Calculated properties

H interstitial in the interfacial region of amorphous SiO2 on the (010) surface of β-Ga2O3, distance to interface 1 = 3.4 Å, in a-SiO2, CN(O) = 1 at q = +1, CN(Si) = 1 at q = -1 by HISS (remark: one site in one model; a metastable level in HSE06; its depth differs with its charge; the same calculation in HSE06 missed its lab check) → Fermi-level position of the 0/-1 charge-state crossover above the β-Ga2O3 VBM 3.46 eV
the aqueous cleavage of the Si-Ge bond of Si(OH)3-Ge(SiH3)3 (a cluster model of SiGe) by F⁻, 3 further explicit waters, etchant at 1 mol/L, associative path by ωB97M-V/C-PCM//B3LYP-D4 (remark: this method missed its lab check) → G_rel of the product complex (25 °C, reference: infinitely separated reactants) -50.5 kJ/mol
Sn(OH)-OSnOH dissolved in water, prior to attack on the bond marked by the dash by B3LYP-D4/C-PCM → internuclear distance of the scissile Sn–O bond to the leaving group 2.017 Å
Pt(cyclo-CH2CH2CHCHCH2CHCHCH)(CH3)2* → Pt(CH3)2* + cyclo-CH2CH2CHCHCH2CHCHCH* on Pt(111) by harmonic transition-state theory on optB88-vdW//rev-vdW-DF2 (remark: the same calculation in rev-vdW-DF2 missed its lab check on barriers; an adsorbate's ring lies on the surface, and has nearly left its metal) → log10(k1/s⁻¹), forward step, T = 200 °C 8.3, log10(k1/s⁻¹), forward step, T = 300 °C 9.3, log10(k1/s⁻¹), forward step, T = 400 °C 10.0